Simulation summary

With B2GP-PLYP-D3(BJ)//ωB97X-D3(BJ), we obtain for the gas-phase dissociative electron attachment e⁻ + Se(OH)(OEt) → Se(OH)⁻ + OEt (remark: not checked against measurements; a structure keeps a stray imaginary mode) an Eth (thermochemical, 0 K) of 0.73 eV.